First-principles data

| Crystal | Symmetry | Functional | Result |
|---|---|---|---|
| monoclinic ThBi$_2$O$_4$F$_2$ | C2/m | DFT (r2SCAN) | formation energy per atom -2.65 eV/atom |
| monoclinic LiNaCs$_2$F$_4$ | C2 | DFT (r2SCAN) | crystal density 3.89 g/cm3; energy above the convex hull of competing phases 89 meV per atom; cohesive energy 3.81 eV/atom |
| o-RuScSi | - | DFT (r2SCAN) | total magnetic moment per atom 0.00 μ_B/atom |
| orthorhombic MnCoN$_2$ | Pna2$_1$ | DFT (r2SCAN) | formation energy per atom -0.19 eV/atom |